Calculated properties

compound & space group & system & functional & remark & result \\
\hline
Al₄Cu₃Pt₂ & P2/m & neutral missing Cu atom (v_Cu) (next to 5 Al, 2 Cu and 3 Pt), 36-atom supercell, elemental reference states & DFT-LDA & doubtful: it includes the strain energy of another functional's geometry & E_f 0.58 eV \\
Ga₄N₃As & Pm & neutral missing N atom (v_N) (site 4 of 6), 32-atom supercell, elemental reference states & WC & doubtful: it includes the strain energy of another functional's geometry & E_f 3.11 eV \\
Zr₄S₇Se & - & I substitutional on S (I_S) (site 3 of 3) in a sheet, 1 of 21 replaced & GGA-PBEsol & - & theoretical widest DOS gap near the Fermi level EF 0.856 eV; theoretical energy gap between occupied and unoccupied states 0.000 eV \\
BiIn₃Te₂ & I4/mmm & Fe substitutional on In (Fe_In) (next to 4 Bi and 2 Te), 1 of 15 replaced & HSEsol & - & net μ_spin per cell 3.556 μ_B; maximum local spin moment 3.461 μ_B \\
Zn₃PdBa₄ & Pmm2 & neutral missing Pd atom (v_Pd), 32 atoms/cell & r²SCAN & - & near-Fermi-level density of states (DOS, window half-width ≈ 0.4 eV) 0.885 states/eV per atom \\
FeCo6P4 & P-6m2 & - & HSE03 & not the ground state & near-Fermi-level density of states (DOS, window half-width ≈ 0.4 eV) 0.232 states/eV per atom; spin polarization near EF 14.46 %; maximum local spin moment 3.263 μ_B \\
In₃CoSc₃Ge₂ & P-62m & - & DFT-LDA & doubtful: it includes the strain energy of another functional's geometry & formation energy -0.55 eV per atom \\
AgPdPt₂Sc₄ & R-3m & - & r2SCAN+rVV10 & - & near-Fermi-level density of states (DOS, window half-width ≈ 0.4 eV) 0.633 states/eV per atom \\